Relaxed structures from a DFT study of RuCl4 adsorbed on Ru(0001) precovered with 13.8 Al per nm²

They can include metastable forms and reference structures, such as a clean host or a free molecule. Learned potentials proposed many of the starting structures, and made any amorphous part.

A slab (Al14Cl4Ru65), relaxed in rev-vdW-DF2 with the first 32 atoms held:
83
Lattice="10.8425 0 0 -5.4212 9.3898 0 0 0 25" pbc="T T F"
Ru 0 1.565 6
Ru 2.711 1.565 6
Ru 5.421 1.565 6
Ru 8.132 1.565 6
Ru -1.355 3.912 6
Ru 1.355 3.912 6
Ru 4.066 3.912 6
Ru 6.777 3.912 6
Ru -2.711 6.26 6
Ru 0 6.26 6
Ru 2.711 6.26 6
Ru 5.421 6.26 6
Ru -4.066 8.607 6
Ru -1.355 8.607 6
Ru 1.355 8.607 6
Ru 4.066 8.607 6
Ru 1.355 0.783 8.138
Ru 4.066 0.783 8.138
Ru 6.777 0.783 8.138
Ru 9.487 0.783 8.138
Ru 0 3.13 8.138
Ru 2.711 3.13 8.138
Ru 5.421 3.13 8.138
Ru 8.132 3.13 8.138
Ru -1.355 5.477 8.138
Ru 1.355 5.477 8.138
Ru 4.066 5.477 8.138
Ru 6.777 5.477 8.138
Ru -2.711 7.825 8.138
Ru 0 7.825 8.138
Ru 2.711 7.825 8.138
Ru 5.421 7.825 8.138
Ru 5.427 1.554 10.25
Ru -1.352 3.898 10.224
Ru 4.063 3.914 10.245
Ru 6.789 3.913 10.25
Ru -2.715 6.244 10.222
Ru 0.016 6.251 10.223
Ru -4.084 8.618 10.243
Ru -1.344 8.62 10.222
Ru 1.369 8.612 10.224
Ru 0.013 1.562 10.267
Ru 2.71 1.557 10.271
Ru 8.13 1.566 10.268
Ru 1.361 3.909 10.254
Ru 2.716 6.256 10.254
Ru 5.428 6.265 10.271
Ru 4.075 8.598 10.267
Ru -2.695 7.816 12.245
Ru 5.413 3.135 12.329
Ru -1.347 5.487 12.324
Ru -0.004 7.813 12.324
Ru 4.064 0.768 12.391
Ru 6.776 0.775 12.402
Ru 9.479 0.787 12.381
Ru -0.002 3.147 12.374
Ru 2.718 3.134 12.372
Ru 8.138 3.135 12.402
Ru 1.349 5.481 12.367
Ru 4.066 5.469 12.372
Ru 6.788 5.486 12.39
Ru 2.695 7.818 12.374
Ru 1.37 0.779 12.497
Ru 5.431 7.814 12.497
Al -1.41 7.074 14.242
Al 5.397 1.595 14.431
Al 6.738 3.918 14.431
Al -1.368 4.168 14.419
Al -3.722 8.409 14.394
Al 1.128 8.491 14.418
Al -0.031 1.616 14.481
Al 8.097 1.585 14.52
Al 1.36 3.95 14.47
Al 4.077 3.906 14.497
Al 2.681 6.237 14.47
Al 4.006 8.609 14.481
Al 2.77 1.553 14.554
Al 5.462 6.214 14.553
Ru -2.345 7.613 16.373
Cl -1.746 5.263 16.524
Cl -0.009 8.271 16.524
Cl 2.579 0.536 16.738
Cl 6.247 6.887 16.736

A slab (Al14Cl4Ru65), relaxed in rev-vdW-DF2 with the first 32 atoms held:
83
Lattice="10.8425 0 0 -5.4212 9.3898 0 0 0 25" pbc="T T F"
Ru 0 1.565 6
Ru 2.711 1.565 6
Ru 5.421 1.565 6
Ru 8.132 1.565 6
Ru -1.355 3.912 6
Ru 1.355 3.912 6
Ru 4.066 3.912 6
Ru 6.777 3.912 6
Ru -2.711 6.26 6
Ru 0 6.26 6
Ru 2.711 6.26 6
Ru 5.421 6.26 6
Ru -4.066 8.607 6
Ru -1.355 8.607 6
Ru 1.355 8.607 6
Ru 4.066 8.607 6
Ru 1.355 0.783 8.138
Ru 4.066 0.783 8.138
Ru 6.777 0.783 8.138
Ru 9.487 0.783 8.138
Ru 0 3.13 8.138
Ru 2.711 3.13 8.138
Ru 5.421 3.13 8.138
Ru 8.132 3.13 8.138
Ru -1.355 5.477 8.138
Ru 1.355 5.477 8.138
Ru 4.066 5.477 8.138
Ru 6.777 5.477 8.138
Ru -2.711 7.825 8.138
Ru 0 7.825 8.138
Ru 2.711 7.825 8.138
Ru 5.421 7.825 8.138
Ru 5.427 1.554 10.25
Ru -1.352 3.898 10.224
Ru 4.063 3.914 10.245
Ru -2.716 6.244 10.222
Ru 0.016 6.251 10.222
Ru -4.084 8.618 10.243
Ru -1.344 8.619 10.222
Ru 1.37 8.612 10.224
Ru 0.013 1.562 10.267
Ru 2.71 1.557 10.271
Ru 8.13 1.566 10.268
Ru 1.361 3.909 10.254
Ru 6.789 3.913 10.25
Ru 2.716 6.256 10.254
Ru 5.428 6.265 10.271
Ru 4.075 8.598 10.267
Ru -2.695 7.816 12.245
Ru 5.413 3.135 12.329
Ru -1.347 5.487 12.325
Ru -0.004 7.813 12.324
Ru 4.064 0.768 12.39
Ru 6.776 0.775 12.402
Ru 9.479 0.787 12.38
Ru -0.002 3.147 12.374
Ru 2.718 3.134 12.372
Ru 8.138 3.134 12.402
Ru 1.35 5.481 12.367
Ru 4.066 5.469 12.372
Ru 6.788 5.486 12.391
Ru 2.695 7.818 12.374
Ru 1.37 0.779 12.497
Ru 5.432 7.813 12.497
Al -1.409 7.075 14.242
Al 5.397 1.595 14.431
Al 6.738 3.918 14.431
Al -1.368 4.167 14.418
Al -3.723 8.409 14.394
Al 1.128 8.492 14.418
Al -0.031 1.615 14.481
Al 8.097 1.585 14.52
Al 1.36 3.95 14.47
Al 4.076 3.906 14.497
Al 2.68 6.237 14.471
Al 4.006 8.609 14.481
Al 2.77 1.553 14.554
Al 5.462 6.214 14.554
Ru -2.345 7.613 16.373
Cl -1.747 5.263 16.523
Cl -0.01 8.27 16.523
Cl 2.58 0.536 16.737
Cl 6.247 6.886 16.738

A slab (Al14Cl4Ru65), relaxed in rev-vdW-DF2 with the first 32 atoms held:
83
Lattice="10.8425 0 0 -5.4212 9.3898 0 0 0 25" pbc="T T F"
Ru 0 1.565 6
Ru 2.711 1.565 6
Ru 5.421 1.565 6
Ru 8.132 1.565 6
Ru -1.355 3.912 6
Ru 1.355 3.912 6
Ru 4.066 3.912 6
Ru 6.777 3.912 6
Ru -2.711 6.26 6
Ru 0 6.26 6
Ru 2.711 6.26 6
Ru 5.421 6.26 6
Ru -4.066 8.607 6
Ru -1.355 8.607 6
Ru 1.355 8.607 6
Ru 4.066 8.607 6
Ru 1.355 0.783 8.138
Ru 4.066 0.783 8.138
Ru 6.777 0.783 8.138
Ru 9.487 0.783 8.138
Ru 0 3.13 8.138
Ru 2.711 3.13 8.138
Ru 5.421 3.13 8.138
Ru 8.132 3.13 8.138
Ru -1.355 5.477 8.138
Ru 1.355 5.477 8.138
Ru 4.066 5.477 8.138
Ru 6.777 5.477 8.138
Ru -2.711 7.825 8.138
Ru 0 7.825 8.138
Ru 2.711 7.825 8.138
Ru 5.421 7.825 8.138
Ru 5.423 1.561 10.238
Ru -1.347 3.911 10.234
Ru 1.363 3.91 10.246
Ru 4.065 3.913 10.242
Ru 6.781 3.913 10.238
Ru -2.712 6.246 10.237
Ru 0.008 6.255 10.24
Ru 2.717 6.254 10.246
Ru -1.343 8.616 10.237
Ru 1.361 8.601 10.234
Ru 0.004 1.558 10.26
Ru 2.711 1.559 10.262
Ru 8.14 1.56 10.252
Ru 5.427 6.262 10.262
Ru -4.069 8.609 10.268
Ru 4.074 8.608 10.26
Ru 6.773 0.775 12.346
Ru 5.423 3.129 12.328
Ru 8.137 3.136 12.346
Ru -2.653 7.792 12.299
Ru 4.073 0.776 12.389
Ru 9.483 0.785 12.434
Ru 0.002 3.149 12.352
Ru 2.712 3.137 12.367
Ru -1.347 5.486 12.373
Ru 1.353 5.479 12.358
Ru 4.06 5.473 12.367
Ru 6.785 5.474 12.389
Ru -0.003 7.814 12.373
Ru 2.695 7.813 12.352
Ru 1.364 0.806 12.471
Ru 5.405 7.805 12.471
Al -3.803 8.455 14.285
Al 5.424 1.545 14.426
Al 4.073 3.909 14.444
Al 6.795 3.921 14.426
Al -1.371 4.073 14.436
Al -1.383 7.059 14.41
Al 1.209 8.541 14.436
Al 2.762 1.532 14.532
Al -0.009 1.645 14.477
Al 8.086 1.591 14.466
Al 1.325 3.98 14.477
Al 5.475 6.232 14.533
Al 2.637 6.252 14.477
Al 3.992 8.575 14.477
Cl 10.683 0.094 16.533
Ru -3.525 8.296 16.566
Cl -1.435 7.088 16.677
Cl 3.005 0.992 16.782
Cl 6.063 6.294 16.782

A slab (Al14Cl4Ru65), relaxed in rev-vdW-DF2 with the first 32 atoms held:
83
Lattice="10.8425 0 0 -5.4212 9.3898 0 0 0 25" pbc="T T F"
Ru 0 1.565 6
Ru 2.711 1.565 6
Ru 5.421 1.565 6
Ru 8.132 1.565 6
Ru -1.355 3.912 6
Ru 1.355 3.912 6
Ru 4.066 3.912 6
Ru 6.777 3.912 6
Ru -2.711 6.26 6
Ru 0 6.26 6
Ru 2.711 6.26 6
Ru 5.421 6.26 6
Ru -4.066 8.607 6
Ru -1.355 8.607 6
Ru 1.355 8.607 6
Ru 4.066 8.607 6
Ru 1.355 0.783 8.138
Ru 4.066 0.783 8.138
Ru 6.777 0.783 8.138
Ru 9.487 0.783 8.138
Ru 0 3.13 8.138
Ru 2.711 3.13 8.138
Ru 5.421 3.13 8.138
Ru 8.132 3.13 8.138
Ru -1.355 5.477 8.138
Ru 1.355 5.477 8.138
Ru 4.066 5.477 8.138
Ru 6.777 5.477 8.138
Ru -2.711 7.825 8.138
Ru 0 7.825 8.138
Ru 2.711 7.825 8.138
Ru 5.421 7.825 8.138
Ru 5.434 1.562 10.247
Ru 8.141 1.562 10.247
Ru -1.341 3.904 10.236
Ru 4.062 3.901 10.25
Ru -2.712 6.257 10.234
Ru 0.016 6.253 10.217
Ru -4.065 8.599 10.25
Ru -1.349 8.613 10.238
Ru 1.368 8.601 10.224
Ru 0 1.568 10.274
Ru 2.715 1.564 10.253
Ru 1.359 3.904 10.267
Ru 6.775 3.915 10.255
Ru 2.71 6.263 10.252
Ru 5.431 6.267 10.252
Ru 4.075 8.603 10.27
Ru 8.123 3.159 12.349
Ru -1.346 5.506 12.293
Ru 4.057 5.474 12.344
Ru 0.002 7.805 12.307
Ru 1.381 0.764 12.36
Ru 4.084 0.772 12.382
Ru 6.777 0.758 12.354
Ru 2.707 3.128 12.409
Ru 5.428 3.14 12.355
Ru 1.35 5.494 12.36
Ru 6.79 5.478 12.362
Ru -2.666 7.803 12.372
Ru 2.69 7.817 12.386
Ru 9.467 0.771 12.455
Ru -0.01 3.167 12.481
Ru 5.43 7.817 12.46
Al 0.056 1.531 14.375
Al 2.784 1.462 14.448
Al 5.452 1.529 14.418
Al 8.088 1.642 14.425
Al -1.442 4.211 14.422
Al -1.25 6.983 14.377
Al -3.841 8.464 14.428
Al 4.056 3.937 14.454
Al 1.326 4.03 14.519
Al 6.758 3.971 14.504
Al 2.649 6.248 14.494
Al 5.411 6.202 14.453
Al 1.103 8.462 14.464
Al 3.998 8.54 14.521
Ru 1.289 0.741 16.401
Cl 0.8 3.082 16.731
Cl -3.551 7.821 16.673
Cl 4.441 9.386 16.73
Cl 3.541 1.329 16.817

A slab (Al14Cl4Ru65), relaxed in rev-vdW-DF2 with the first 32 atoms held:
83
Lattice="10.8425 0 0 -5.4212 9.3898 0 0 0 25" pbc="T T F"
Ru 0 1.565 6
Ru 2.711 1.565 6
Ru 5.421 1.565 6
Ru 8.132 1.565 6
Ru -1.355 3.912 6
Ru 1.355 3.912 6
Ru 4.066 3.912 6
Ru 6.777 3.912 6
Ru -2.711 6.26 6
Ru 0 6.26 6
Ru 2.711 6.26 6
Ru 5.421 6.26 6
Ru -4.066 8.607 6
Ru -1.355 8.607 6
Ru 1.355 8.607 6
Ru 4.066 8.607 6
Ru 1.355 0.783 8.138
Ru 4.066 0.783 8.138
Ru 6.777 0.783 8.138
Ru 9.487 0.783 8.138
Ru 0 3.13 8.138
Ru 2.711 3.13 8.138
Ru 5.421 3.13 8.138
Ru 8.132 3.13 8.138
Ru -1.355 5.477 8.138
Ru 1.355 5.477 8.138
Ru 4.066 5.477 8.138
Ru 6.777 5.477 8.138
Ru -2.711 7.825 8.138
Ru 0 7.825 8.138
Ru 2.711 7.825 8.138
Ru 5.421 7.825 8.138
Ru 0.004 1.565 10.247
Ru 5.428 1.563 10.231
Ru -1.344 3.911 10.247
Ru -2.713 6.248 10.232
Ru 0.008 6.253 10.233
Ru 2.716 6.251 10.23
Ru -1.348 8.616 10.245
Ru 1.361 8.605 10.223
Ru 2.715 1.562 10.262
Ru 8.141 1.563 10.252
Ru 1.366 3.904 10.261
Ru 4.059 3.907 10.258
Ru 6.779 3.915 10.257
Ru 5.429 6.264 10.261
Ru -4.067 8.611 10.263
Ru 4.075 8.608 10.255
Ru 6.784 0.775 12.339
Ru 5.427 3.135 12.347
Ru 1.354 5.481 12.346
Ru -2.665 7.793 12.321
Ru 2.692 7.808 12.33
Ru 1.359 0.808 12.434
Ru 4.081 0.777 12.393
Ru 9.483 0.793 12.408
Ru -0.004 3.146 12.388
Ru 2.714 3.123 12.411
Ru 8.133 3.143 12.371
Ru -1.349 5.489 12.36
Ru 4.059 5.48 12.363
Ru 6.783 5.477 12.387
Ru 0.005 7.812 12.351
Ru 5.409 7.803 12.457
Al -3.856 8.487 14.296
Al 5.459 1.547 14.407
Al -1.334 7.082 14.371
Al 1.209 8.541 14.408
Al 3.943 8.566 14.417
Al 0.004 1.601 14.48
Al 8.091 1.585 14.471
Al 4.066 3.935 14.459
Al 1.317 4.013 14.471
Al 6.782 3.95 14.485
Al -1.371 4.13 14.463
Al 5.438 6.224 14.541
Al 2.616 6.258 14.471
Al 2.809 1.355 14.557
Ru -3.317 9.027 16.515
Cl -1.421 7.534 16.591
Cl 0.195 1.07 16.741
Cl 6.127 7.084 16.695
Cl 3.53 1.499 16.859
